ordered ZnBr$_{1.5}$Cl$_{0.5}$ (space group Pmm2) by r2SCAN+rVV10 => nearest-neighbour bond length d(Zn–Cl) 2.29 angstrom, nearest-neighbour bond length d(Zn–Br) 2.41 angstrom
CuIrTeO$_6$ (space group P$\bar{3}$1c) by r²SCAN => nearest-neighbour bond length d(Te–O) 1.96 angstrom, nearest-neighbour bond length d(Ir–O) 1.99 angstrom, nearest-neighbour bond length d(Cu–O) 2.13 angstrom
LaNpO$_2$S (space group P3m1) by r²SCAN => nearest-neighbour bond length d(Np–O) 2.34 angstrom, nearest-neighbour bond length d(La–O) 2.41 angstrom, nearest-neighbour bond length d(Np–S) 3.00 angstrom
MnIrO$_6$ (space group C2) by r2SCAN+rVV10 => nearest-neighbour bond length d(Mn–O) 1.85 angstrom, nearest-neighbour bond length d(Ir–O) 1.87 angstrom
SrAg$_6$As$_2$ (space group P4/mmm) by r²SCAN => nearest-neighbour bond length d(Ag–As) 2.70 angstrom, first-neighbor distance r(Ag–Ag) 2.89 angstrom, nearest-neighbour bond length d(Sr–As) 3.31 angstrom
Gd$_3$Co$_2$Ge$_3$ (space group Cmcm) by r²SCAN => nearest-neighbour bond length d(Co–Ge) 2.40 angstrom, nearest-neighbour bond length d(Gd–Ge) 2.96 angstrom
EuPt$_4$Hg (space group F$\bar{4}$3m) by r²SCAN => first-neighbor distance r(Pt–Pt) 2.69 angstrom, nearest-neighbour bond length d(Pt–Hg) 3.16 angstrom, nearest-neighbour bond length d(Eu–Pt) 3.17 angstrom
Ba2CeCu2Se5 (space group C2/m) by r2SCAN+rVV10 => nearest-neighbour bond length d(Cu–Se) 2.43 angstrom, nearest-neighbour bond length d(Ce–Se) 2.83 angstrom, nearest-neighbour bond length d(Ba–Se) 3.18 angstrom
CeRuS$_3$ (space group Pnma) by r²SCAN => nearest-neighbour bond length d(Ru–S) 2.39 angstrom, nearest-neighbour bond length d(Ce–S) 2.70 angstrom
Sr$_2$MgPuS$_5$ (space group Cmc2$_1$) by r²SCAN => nearest-neighbour bond length d(Mg–S) 2.38 angstrom, nearest-neighbour bond length d(Pu–S) 2.67 angstrom, nearest-neighbour bond length d(Sr–S) 2.95 angstrom
Hf2Fe2Ir2GaAl (space group P-4m2) by r²SCAN => nearest-neighbour bond length d(Hf–Ir) 2.65 angstrom, nearest-neighbour bond length d(Ir–Al) 2.65 angstrom, nearest-neighbour bond length d(Hf–Fe) 2.66 angstrom, nearest-neighbour bond length d(Fe–Ga) 2.67 angstrom
La2Au4Sn3Ge (space group P-4m2) by r²SCAN => nearest-neighbour bond length d(Au–Sn) 2.64 angstrom, nearest-neighbour bond length d(Au–Ge) 2.69 angstrom, nearest-neighbour bond length d(La–Sn) 3.54 angstrom